Simulation summary

[r2SCAN+rVV10] cubic C (110)/Bi12SiO20 (110) stack: shortest interatomic distance across the interface = 1.35 angstrom
[dielectric-dependent PBE0] amorphous Ho0.8Mg0.2O1.4/InGaP2 interface (remark: a learned potential made the glass; this method failed its lab check; 4f levels left out): calculated band gap of the dielectric = 5.538 eV
[r2SCAN+rVV10] TaRu (110)/SiO2 (101) (I-42d) stack: shortest interatomic distance across the interface = 2.02 angstrom
[r2SCAN+rVV10] LaYO3 (001)/CuAlSe2 (101) stack: work of interfacial separation = 1.58 J/m², shortest interatomic distance across the interface = 1.73 angstrom, interface dipole (ID) = -1.76 eV